AlNi12VTi2 (space group #187) | r2SCAN meta-GGA | d_NN(Ni–Ni) 2.43 Å | d_NN(V–Ni) 2.47 Å | d_NN(Ni–Al) 2.51 Å | d_NN(Ti–Ni) 2.51 Å